First-principles data

θ-TaN(0001), with a full layer of NH in the places of the next N, surface Ta atom (bonded to 6 N; 1.2 Å below the surface's top heavy atom; one of 12 alike)
functional: RPBE ΔSCF on r2SCAN+rVV10 geometries
remark: its lab check passed, but had no case like this; an idealized termination; the slab is probably too thin, so it may be 0.4 eV off
core-level Ta 4f7/2 binding-energy shift (relative to the substrate's own line): -1.19 eV